crystal  symmetry  method  electronic permittivity by r2SCAN  measured
tetragonal AgAl4Sb3Te2  I-4m2  r²SCAN  9.05  -
orthorhombic Al2GeMgN4  Pmn2_1  r²SCAN  4.41  -
trigonal cadmium hafnium nitride CdHfN2  P3m1  r²SCAN  8.19  -
tetragonal cadmium oxide CdO2  P4_2/mnm  r²SCAN  4.16  -
monoclinic magnesium indium tin phosphide MgIn3SnP5  Cm  r²SCAN  9.30  -
trigonal AsBeGaTe  P3m1  r²SCAN  8.99  -
orthorhombic lanthanum copper oxide LaCuO2  Pnma  r²SCAN  5.11  -
zinc-blende BeO  -  r²SCAN  2.96  BeO (P63mc): electronic permittivity = 2.9 (square of refractive index)